When TiAu$_{4}$ (I4/m) (under uniaxial strain of -0.75% in the [100] direction) is calculated with MACE-MPA-0 (machine-learned potential) (remark: without LO-TO splitting), the top zone-centre optical mode is 179 cm⁻¹.